DFT results

With PBE+U, we obtain for CaO₆SrTi₂ (Pmm2, #25) (+2.25% uniaxial strain along [100]) an atomic volume of 12.3 Å^3/atom.
With MACE-MPA-0 (machine-learned potential), we obtain for Ga₂In₂P₃Sb (Amm2, #38) (-0.8% uniaxial strain along [100]) an atomic volume of 25.8 Å^3/atom.
With MACE-MPA-0+D3(BJ) (machine-learned potential), we obtain for In₃NaP₄Sr (P4̄3m, #215) an atomic volume of 27.4 Å^3/atom.
With rev-vdW-DF2, we obtain for Br₆CdGe₂ (P3̄m1, #164) an atomic volume of 29.4 Å^3/atom.
Calculations on CoFe₂Pd (Cmcm, #63) with PET-OMat-S (machine-learned potential) yield an atomic volume of 12.8 Å^3/atom.
Calculations on marcasite-type FeP2 (Pnnm) with PET-OMat-S (machine-learned potential) yield an atomic volume of 12.7 Å^3/atom.
Calculations on Ga3AlSb4 (R3m) with PET-OMAD-S (machine-learned potential) yield an atomic volume of 28.7 Å^3/atom.
With r2SCAN, we obtain for Al₂CuRh (P4/mmm, #123) (+2% biaxial strain in the (001) plane) an atomic volume of 13.3 Å^3/atom.